Computed values

When YbPdBi [F-43m] is calculated with r2SCAN+rVV10, the crystallographic density D$_x$ is 11 g/cc.